Simulation summary

Calculations on the (100) surface of Ta4In in C2/m (6.8 Å film) with DFT-r2SCAN (remark: doubtful: the cells may differ in a second way, such as a distortion that only some of them made, so their differences needn't come from the stated change) yield a surface energy γ of 3.6 J m⁻².
With HISS, we obtain for a (101)-oriented surface of K2MnCl4Br2 in I4/mmm (11.3 Å thick layer) (remark: doubtful: it includes the strain energy of another functional's geometry) a surface energy γ of 0.1 J m⁻².
With DFT (LDA), we obtain for the (010) surface of MgCdS2 in Cm (8.1 Å film) (remark: doubtful: it includes the strain energy of another functional's geometry) a surface energy γ of 0.7 J m⁻².
Calculations on the (10-10) surface of Sn3BiTe4 in R-3m (6.6 Å film) with DFT-PBEsol yield a surface energy γ of 0.3 J m⁻².
Calculations on a (001)-oriented surface of Rh6Zn5B in Immm (12.2 Å thick layer) with HISS (remark: doubtful: it includes the strain energy of another functional's geometry) yield a surface energy γ of 1.8 J m⁻².
Calculations on a (10-10)-oriented surface of Ti2Co3Ge in P63/mmc (12.5 Å thick layer) with SevenNet-0 (machine-learned potential) yield a surface energy γ of 2.0 J m⁻².
Calculations on the (110) surface of Rh5Pd in P4/mmm (5.7 Å film) with DFT-r2SCAN yield a surface energy γ of 2.4 J m⁻².
Calculations on a (100)-oriented surface of SrCo2Ga2 in I4/mmm (8.3 Å thick layer) with DFT-HSE06 (remark: doubtful: it includes the strain energy of another functional's geometry) yield a surface energy γ of 0.1 J m⁻².